First-principles data

Mg2Sc2Au4B (I4/mmm), in the Mg2Sc2Ir4B lattice; r²SCAN; average distance from each atom to its closest neighbor: 2.301 angstrom; Au-site bond distance averaged over the first neighbor shell: 2.112 angstrom
Cu2InSb2 (P-3m1), in the Zn2InSb2 lattice; r²SCAN; average distance from each atom to its closest neighbor: 2.686 angstrom; ⟨dNN⟩ (Cu site, 7-fold coordination): 2.792 angstrom
HfZr3Br8 (R3m), in the HfZr3Cl8 lattice; HSE06+D3; average distance from each atom to its closest neighbor: 2.669 angstrom; ⟨dNN⟩ (Br site, 3-fold coordination): 2.675 angstrom
Hg5S2Te3 (Imm2); r²SCAN (remark: doubtful: two programs disagree under PBEsol); average distance from each atom to its closest neighbor: 2.679 angstrom; cell length b: 22.34 angstrom
NaAlS2 (C2), in the NaAlSe2 lattice; r²SCAN; average distance from each atom to its closest neighbor: 2.447 angstrom; ⟨dNN⟩ (S site, 2-fold coordination): 2.278 angstrom
Ba2Mg3In (R-3m), in the Ba2Mg3Al lattice; r²SCAN; average distance from each atom to its closest neighbor: 3.398 angstrom; ⟨dNN⟩ (In site, 6-fold coordination): 3.235 angstrom
α-tin monosulfide, +2% uniaxial deformation along [001], cell otherwise fixed; r²SCAN; average distance from each atom to its closest neighbor: 2.637 angstrom; shortest S–neighbor distance in the first coordination shell: 2.637 angstrom; first-shell S bond distance (max.): 2.641 angstrom
ZnCdAs2O7 (Cc); r²SCAN (remark: doubtful: two programs disagree under PBEsol); average distance from each atom to its closest neighbor: 1.757 angstrom
CdHg3O4 (Pm), +2% (010) biaxial strain; r²SCAN+D3(BJ) (remark: doubtful); average distance from each atom to its closest neighbor: 2.061 angstrom; shortest O–neighbor distance in the first coordination shell: 2.026 angstrom; first-shell O bond distance (max.): 2.158 angstrom
InGaNSb (Pm), on the lattice of InGaNAs; GGA-PBEsol; average distance from each atom to its closest neighbor: 2.116 angstrom; ⟨dNN⟩ (Sb site, 4-fold coordination): 2.662 angstrom
Hf3Ru2Au (P4/mmm), on the lattice of Hf3Ru2Cu; r²SCAN; average distance from each atom to its closest neighbor: 2.776 angstrom; ⟨dNN⟩ (Au site, 8-fold coordination): 2.870 angstrom
SrRuO3 (I4/mcm), +1% biaxial strain in the (110) plane, other dimensions held; r²SCAN; average distance from each atom to its closest neighbor: 2.111 angstrom; shortest O–neighbor distance in the first coordination shell: 1.981 angstrom; first-shell O bond distance (max.): 2.014 angstrom
PdO2F (C222_1), in the NiO2F lattice; r²SCAN; average distance from each atom to its closest neighbor: 1.637 angstrom; ⟨dNN⟩ (Pd site, 4-fold coordination): 1.949 angstrom
AgCuAl (P-3m1), in the PtCuAl lattice; r²SCAN; average distance from each atom to its closest neighbor: 2.588 angstrom; ⟨dNN⟩ (Ag site, 14-fold coordination): 2.781 angstrom
PbZn3STe3 (R3m), in the HgZn3STe3 lattice; r²SCAN; average distance from each atom to its closest neighbor: 2.542 angstrom; ⟨dNN⟩ (Pb site, 4-fold coordination): 3.016 angstrom
Mg2La2Pd (I4/mmm), +3% biaxial strain in the (001) plane, other dimensions held; r²SCAN; average distance from each atom to its closest neighbor: 3.174 angstrom; shortest Pd–neighbor distance in the first coordination shell: 3.177 angstrom; first-shell Pd bond distance (max.): 3.177 angstrom
In2GaAs2Sb (P-3m1), under +2.25% shear between [0001] and [1-100]; r²SCAN; average distance from each atom to its closest neighbor: 2.778 angstrom; shortest Sb–neighbor distance in the first coordination shell: 3.032 angstrom; first-shell Sb bond distance (max.): 3.101 angstrom
YRu2P2 (I4/mmm), under +2.25% shear between [100] and [001]; r²SCAN; average distance from each atom to its closest neighbor: 2.479 angstrom; shortest P–neighbor distance in the first coordination shell: 2.332 angstrom; first-shell P bond distance (max.): 2.415 angstrom
Cu3VS3Se (R3m), +1.5% uniaxial deformation along [11-20], cell otherwise fixed; r²SCAN; average distance from each atom to its closest neighbor: 2.249 angstrom; shortest Cu–neighbor distance in the first coordination shell: 2.279 angstrom; first-shell Cu bond distance (max.): 2.755 angstrom
Ca2Ge (dicalcium germanide) (Fm-3m), +1.5% biaxial strain parallel to (001), zero out-of-plane strain; r²SCAN; average distance from each atom to its closest neighbor: 3.140 angstrom; shortest Ge–neighbor distance in the first coordination shell: 3.140 angstrom; first-shell Ge bond distance (max.): 3.140 angstrom
SrCo2P2 (P3_221), in the SrIr2P2 lattice; r²SCAN; average distance from each atom to its closest neighbor: 2.427 angstrom; ⟨dNN⟩ (Co site, 4-fold coordination): 2.319 angstrom
LaScS2 (P4/mmm), on the lattice of LaYS2; r²SCAN; average distance from each atom to its closest neighbor: 2.858 angstrom; ⟨dNN⟩ (Sc site, 6-fold coordination): 2.862 angstrom
MnGa (Cmcm), under +2.4% shear between [100] and [010]; r²SCAN; average distance from each atom to its closest neighbor: 2.545 angstrom; shortest Mn–neighbor distance in the first coordination shell: 2.545 angstrom; first-shell Mn bond distance (max.): 3.050 angstrom
InHgBi2As2 (Pm), in the CdHgBi2As2 lattice; GGA-PBEsol; average distance from each atom to its closest neighbor: 2.847 angstrom; ⟨dNN⟩ (In site, 6-fold coordination): 3.012 angstrom
niobium germanium carbide MAX phase (P6_3/mmc), in the Nb2AuC lattice; r²SCAN; average distance from each atom to its closest neighbor: 2.373 angstrom; ⟨dNN⟩ (Ge site, 12-fold coordination): 3.018 angstrom
Mg2SiO4 (magnesium orthosilicate) (P-3m1), +3% biaxial strain parallel to (0001), zero out-of-plane strain; r²SCAN; average distance from each atom to its closest neighbor: 1.788 angstrom; shortest O–neighbor distance in the first coordination shell: 1.622 angstrom; first-shell O bond distance (max.): 1.661 angstrom
BaScIn2 (P4/mmm), in the BaYIn2 lattice; r²SCAN; average distance from each atom to its closest neighbor: 3.278 angstrom; ⟨dNN⟩ (Sc site, 8-fold coordination): 3.208 angstrom
Ag4Pt2GaGe (P-6m2), in the Mg4Pt2GaGe lattice; r²SCAN; average distance from each atom to its closest neighbor: 2.673 angstrom; ⟨dNN⟩ (Ag site, 11-fold coordination): 2.889 angstrom
Mg2Cd3S4Se (Imm2), +1.5% biaxial strain parallel to (001), zero out-of-plane strain; r²SCAN; average distance from each atom to its closest neighbor: 2.531 angstrom; shortest Se–neighbor distance in the first coordination shell: 2.583 angstrom; first-shell Se bond distance (max.): 2.658 angstrom
AcLaTl2Se2S2 (P2/m), +2.25% shear strain between [010] and [100]; r²SCAN; average distance from each atom to its closest neighbor: 3.046 angstrom; shortest Ac–neighbor distance in the first coordination shell: 2.992 angstrom; first-shell Ac bond distance (max.): 3.108 angstrom
In4Se3S (R3m), +2% biaxial strain parallel to (0001), zero out-of-plane strain; r²SCAN+D3(BJ); average distance from each atom to its closest neighbor: 2.635 angstrom; shortest S–neighbor distance in the first coordination shell: 2.574 angstrom; first-shell S bond distance (max.): 2.574 angstrom
BaSrAl2Ga2O8 (P-3), +1% biaxial strain parallel to (0001), zero out-of-plane strain; r²SCAN; average distance from each atom to its closest neighbor: 1.917 angstrom; shortest O–neighbor distance in the first coordination shell: 1.743 angstrom; first-shell O bond distance (max.): 1.851 angstrom